Simulation summary

formula; case; theory; remark; E_seg (vs. middle of the film, negative = favorable) [eV per Ti]
M-phase (P21/c) HfO2 (111) film with 6 layers of metal ions and vacuum on both sides; bare surfaces, 1 Ti at Hf sites per 49 Å² cell, dopants in the surface cation layer; r2SCAN on r2SCAN+rVV10 geometries; the same calculation in r2SCAN+rVV10 missed its lab check; -0.313
free-standing (010) slab of polar orthorhombic (Pca21) Hf0.5Zr0.5O2 with 6 cation layers; polar axis c, Hf and Zr in alternate planes, 2×1 cell, bare, doped with 1 Ti for Hf per 53 Å² cell, dopants in the second cation layer; one-shot HSE06 on r2SCAN+rVV10 orbitals and geometries; the same calculation in r2SCAN+rVV10 missed its lab check; -0.454